First-principles data

The (001) surface of LiUN2 (I41/amd) (11.0 Å film) was studied in PBEsol+SOC (remark: doubtful), where its surface energy equals 0.89 J/m2. Within r²SCAN+D3(BJ), a neutral Se-site vacancy (site 1 of 7) in ordered W0.5Mo0.5S0.25Se1.75 (P3m1) (36-atom cell) is found to have a computed widest gap near the Fermi level of 0.607 eV and a computed gap between filled and empty levels of 0.607 eV. Within HSE, a neutral Cd-on-Zn antisite in Mg2CdZnTe4 (Amm2) (48-atom cell, from the pure elements) is found to have a formation energy of -0.08 eV. Neutral Nb on the W site in Ta2NbWC2 (tantalum niobium tungsten carbide) (P3m1) (24-atom cell) was studied in HISS, where its density of states within about 0.4 eV of the Fermi level equals 0.265 states/eV per atom.